compound; space group; system; method; remark; result
rutile TiO2; P42/mnm; Tc on Ti's site, net spin 0 μB at charge +3 and 1 μB at charge +2; HISS; "depends on the cell's size; the host also self-traps holes; such barriers missed their lab check, and real ones can be far lower"; "classical hole capture barrier at charge +2 from the configuration coordinate diagram 0.00 eV; non-radiative hole-capture barrier by Marcus theory, starting from charge state +2 0.00 eV"
wurtzite GaN; P63mc; Li on Ga's site next to Mg on Ga's site, net spin 1 μB at charge 0 and 2 μB at charge -1, in a metastable form at charge -1; HISS; "a lower electronic state was found; from an extrapolated curve; such barriers missed their lab check, and real ones can be far lower"; classical hole capture barrier at charge -1 from the configuration coordinate diagram 1.44 eV